Calculated properties

Crystal	Symmetry	Theory	Result
Na2CdS2	P3m1	DFT (PBEsol)	electron effective mass m* 0.15 m0
SnHgSe2	R3m	rVV10	heat of formation -0.2 eV/atom